Q: What does GGA-PBE give for monoclinic S5Se3Sn4 in Cm, monoclinic (-0.5% biaxial strain in the (001) plane) (remark: doubtful)?
A: The hole effective mass mh* harmonically averaged over directions is 0.703 m0.